| Formula | Symmetry | Theory | Mean distance from Hf to its 14 nearest neighbours [Å] | Mean distance from Zr to its 14 nearest neighbours [Å] |
|---|---|---|---|---|
| HfZrTiWSi8 | P2 | PBE | 2.896 | 2.902 |